According to DFT (PBEsol), P at the As position in ordered NaMnAs0.5Sb0.5 [P4mm, No. 99] (sublattice concentration 1/4) has an a-axis length of 4.145 Å, a lattice parameter c of 7.222 Å, an average distance from the dopant site to its 4 nearest neighbors of 2.389 Å and an atomic volume change ΔΩ/Ω_0 of -1.060 %.
At the hybrid DFT (HSE06) level, SnHfCd2O6 [Cm, No. 8] shows a calculated energy gap of 3.09 eV.
According to vdW-DF-cx, AlTi [P4/nmm, No. 129] (remark: doubtful: it includes the strain energy of another functional's geometry) has a formation enthalpy of -0.18 eV atom⁻¹. When AlTi (δ) is measured, the formation enthalpy is -73.9 kJ/mol.
According to DFT (PBEsol), the AlIn2P2As (11-20) surface [P3m1, No. 156] (slab thickness = 4.1 Å) has an average nearest-neighbor distance ⟨d_NN⟩ of 2.421 Å, a z_max − z_min of the slab's atomic positions of 2.858 Å and a smallest interatomic separation of 2.301 Å.
According to DFT (PBE), the Al4CuPt (100) surface [I422, No. 97] (slab thickness = 9.1 Å) (remark: doubtful: it includes the strain energy of another functional's geometry) has a specific surface energy of 1.33 J/m².
At the DFT (PBEsol) level, a neutral Na vacancy defect in CaNaHSiO4 [P21, No. 4] (cell size N_atoms = 32) shows a total magnetic moment per cell of 0.999 Bohr magnetons and a maximum spin magnetic moment on a single atom of 0.146 Bohr magnetons.
According to rSCAN, a neutral O interstitial defect in B1 ZrN (Zr-rich environment, 32 atoms per supercell) (remark: doubtful: it includes the strain energy of another functional's geometry) has a formation energy E_f of -0.27 eV.
According to DFT (PBEsol), a neutral Ru interstitial in hcp Ru [P63/mmc] (36-atom cell) has an electronic density of states near the Fermi level (within about 0.4 eV) of 0.825 states/eV per atom.
At the DFT (PBEsol) level, the MnNa2N2 (11-20) surface [P-3m1, No. 164] (slab thickness = 5.9 Å) (remark: doubtful) shows an average nearest-neighbor distance ⟨d_NN⟩ of 2.003 Å, a z_max − z_min of the slab's atomic positions of 6.158 Å and a smallest interatomic separation of 1.704 Å.
At the DFT (LDA) level, the 4H-Ag (0001) surface [P63/mmc, No. 194] (slab thickness = 11.7 Å) shows a vacuum work function of 4.96 eV. When Ag (fcc, Fm-3m) is measured, the work function is 4.26 eV.
At the hybrid DFT (HSE06) level, the NiAs-type CrTe (11-20) surface (slab thickness = 4.0 Å) (remark: doubtful: this k-mesh is coarse for a metal) shows a vacuum work function of 4.53 eV.
At the PET-OMat-S (machine-learned potential) level, CrCuSe2 [R3m, No. 160] shows a formation enthalpy of -0.37 eV atom⁻¹.
At the rev-vdW-DF2 level, a 2D form of TiNiCl6 [R3, No. 146] (1 monolayer) shows a VBM depth below vacuum of 7.02 eV.
At the PBE+D3(BJ) level, a 2D form of Ga6Te3SeS2 (remark: doubtful) shows a conduction band minimum below the vacuum level of 4.51 eV.
According to DFT (r2SCAN), Ge at the Al position (site 1 of 2) in Al2InScS6 [R3, No. 146] (sublattice concentration 1/8) has a substitution energy E_sub of 2.96 eV.
At the DFT (PBEsol) level, Co at the Cu position in CuAl2 [P-3m1, No. 164] (sublattice concentration 1/9) shows a substitution energy E_sub of -0.32 eV.